Simulation summary

Q: What does r2SCAN give for the (111) surface of K2VBr6 in Fm-3m (17.6 Å thick) (remark: doubtful: the run may have ended in a false, metastable or unconverged electronic or spin state)?
A: The D(E) averaged from about 0.2 eV below to about 0.2 eV above EF is 0.535 states/eV per atom and the spin polarization near the Fermi level is 99.76 %.

Q: What does WC give for the (010) surface of Au3In5Sb in Imm2 (20.9 Å thick)?
A: The D(E) averaged from about 0.2 eV below to about 0.2 eV above EF is 0.391 states/eV per atom.